CCSD(T) with measured sublimation enthalpies gives the reaction W(CH3)6(g) + 3 chd(g) → W(s) + 3 C6H6(g) + 6 CH4(g) (chd: 1,3-cyclohexadiene) a reaction enthalpy at 298 K of -8.05 eV.